We ran optB88-vdW on rev-vdW-DF2 geometries on an ordered monolayer of the thiol C11H22S (R-SH → RS* + ½ H2, R = undec-10-enyl) on clean RuAl(110) surface (3.19 × 10¹⁴ molecules/cm², 2 per cell) (remark: this kind of calculation missed its lab check; r2SCAN+rVV10's magnetism here may be an artefact; such changes were mostly too negative; noisy by about 0.05 eV) and found that its work function change upon coating is -0.91 eV.
When GaEt3 adsorbed on Ge(100)-(2×1), with one Cl on each dimer atom (coverage 0.78 per nm², reacted: split into GaC4H10Cl (with Cl from the surface, on Cl) and C2H5 (on Ge), 1 Ga-C bond opened) is calculated with r2SCAN+rVV10 (remark: not checked against measurements; other products may be lower), the adsorption energy of the reacted state relative to the gas-phase molecule (negative if exothermic) is -1.72 eV.